Mn2CoAl in F-43m, +1% uniaxial strain along [001], other dimensions held
functional: PBEsol
remark: doubtful
magnetic moment: 0.50 μB per atom
experimental value: unstrained Mn2CoAl (inverse Heusler, F-43m): saturation moment per atom = 0.5 μB

Ni2AuAg in Fm-3m, No. 225, in the unit cell of Ni2AuSn
functional: GAM
magnetic moment: 0.15 μB per atom

MgFe2O3 in C2/m, at 3 GPa
functional: HSE06
remark: not the ground state; doubtful
magnetic moment: 0.00 μB per atom

TiCd2 in P6/mmm, No. 191
functional: MS2
magnetic moment: 0.27 μB per atom

NbV2S6 in R-3, No. 148
functional: HSE06
magnetic moment: 0.33 μB per atom

TiMnMo in Imma, No. 74
functional: r²SCAN
remark: doubtful
magnetic moment: 0.41 μB per atom

Cu3Al2NiO6 in C2/m, No. 12
functional: PBEsol
remark: doubtful: it relaxed to a cell whose proportions differ from the given one's by over 8%
magnetic moment: 0.08 μB per atom

FeRhCoSi in F-43m, No. 216
functional: r2SCAN+rVV10
magnetic moment: 1.40 μB per atom

SrCuO6I in P312
functional: HISS
magnetic moment: 0.22 μB per atom

Mn4SSe3 in Cm, No. 8
functional: r²SCAN
remark: not the ground state
magnetic moment: 2.50 μB per atom

Sc3Mn2Pd in P4/mmm
functional: BLYP
magnetic moment: 0.74 μB per atom

YbCo2 in Fd-3m, No. 227
functional: PBEsol+SOC
remark: 4f moments left out
magnetic moment: 0.81 μB per atom

MgV2Cl6 in C2/m, No. 12
functional: PBEsol+SOC
remark: not the ground state
magnetic moment: 0.67 μB per atom

NbFePtPd in I-4m2, No. 119, in the unit cell of VFePtPd
functional: r²SCAN
magnetic moment: 0.48 μB per atom

TiMo2SnS8 in P2/m, No. 10
functional: HSE06+D3(BJ)
magnetic moment: 0.33 μB per atom

D022-Mn3Ga in I4/mmm, No. 139, -1% uniaxial strain parallel to [001]
functional: optB88-vdW
magnetic moment: 0.44 μB per atom
experimental value: unstrained Mn3Ga (tetragonal D0_22, I4/mmm): saturation moment per atom = 0.25 μB (approximate value)